When Ta₅Nb₂ intermetallic (I4/mmm, tetragonal) is calculated with MS1, the N(E) within ~0.2 eV of EF is 1.369 states/eV per atom.
When lithium scandium hafnium oxide (LiScHf₂O₆) (R3, rhombohedral) is calculated with SevenNet-0+D3(BJ) (machine-learned potential), the formation energy per atom is -3.41 eV atom⁻¹.